DFT results

## the gas-phase abstraction SiCl4 + CH3 → SiCl3 + CH3Cl
ωB97M-V//ωB97X-D3(BJ) results
Δ_rH(298 K): 109.3 kJ/mol
Gibbs free energy change for the reaction at 100 °C and 1 bar: 99.2 kJ/mol
Gibbs free energy change for the reaction at 200 °C and 1 bar: 97.0 kJ/mol
Gibbs free energy change for the reaction at 300 °C and 1 bar: 95.0 kJ/mol
Gibbs free energy change for the reaction at 400 °C and 1 bar: 93.3 kJ/mol

## reaction SiH(CH3)3(g) + Si2H6(g) → CH3Si(CH3)2SiH3(g) + SiH4(g)
r2SCAN-D4//ωB97X-D3(BJ) results
remark: not checked against measurements
Δ_rH(298 K): 3.5 kJ/mol

## gas-phase reaction CHCF → CCF + H
RPBE//PBE0-D3(BJ) results
Δ_rH(298 K): 517.8 kJ/mol

## the gas-phase reaction AlMeCl2 + HF → AlMeFCl + HCl
PBE0-D3(BJ) results
ΔH_rxn at 298 K: -18.1 kJ/mol
entropy of reaction at 298 K and 1 bar: 11 J/(mol K)

## the gas-phase reaction SiF3N(CH3)2 → CH3NCH2 + SiHF3
r2SCAN-D4//PBE0-D3(BJ) results
remark: not checked against measurements
Δ_rH(298 K): 172.7 kJ/mol

## gas-phase reaction Sn(OEt)4 + NH3 → Sn(NH2)(OEt)3 + EtOH
r2SCAN-D4//PBE0-D3(BJ) results
remark: not checked against measurements
ΔH_rxn at 298 K: 28.6 kJ/mol

## reaction Al(CH3)2Cl(g) + Si2H6(g) → Al(SiH3)(CH3)Cl(g) + SiH3CH3(g)
ωB97M-V//ωB97X-D3(BJ) results
remark: not checked against measurements
Δ_rH(298 K): 5.9 kJ/mol
Gibbs free energy change for the reaction at 100 °C and 1 bar: 3.8 kJ/mol
Gibbs free energy change for the reaction at 200 °C and 1 bar: 3.5 kJ/mol
Gibbs free energy change for the reaction at 300 °C and 1 bar: 3.2 kJ/mol
Gibbs free energy change for the reaction at 400 °C and 1 bar: 3.0 kJ/mol

## gas-phase reaction BiH2Cl → BiH + HCl
CCSD(T)//PBE0-D3(BJ) results
remark: not checked against measurements; spin-orbit coupling is treated only roughly
ΔH_rxn at 298 K: 65.0 kJ/mol